Simulation summary

alpha-cristobalite SiO₂ (101) surface carrying 4.9 × 10¹⁴ single silanols/cm², band of the O-H stretch of hydrogen-bonded OH bonded to Si (the lower in wavenumber of 2 such; one mode per cell) at the reacting site after the step Hf-O-H* + GaMe3 → Hf-O-GaMe2* + CH4 (earlier: HfCl4 binds at O-H and loses Cl as HCl, then H2O replaces the grafted group's Cl with OH, releasing HCl (three times)), cell area 1.6 nm² | rev-vdW-DF2 (remark: such values missed their lab check in r2SCAN+rVV10; the product may have lower forms) | wave number (harmonic): 2921 cm⁻¹